First-principles data

HfTiSe4 [P2/m]
functional: LDA
remark: doubtful: it includes the strain energy of another functional's geometry
energy of mixing from HfSe2 and TiSe2 in the P-3m1 structure: 19.14 meV/atom